Computed values

crystal; symmetry; method; calculated VBM–CBM gap [eV]
Ag2GaAlTe4; Fmm2, orthorhombic; GW (G0W0@r2SCAN); 1.02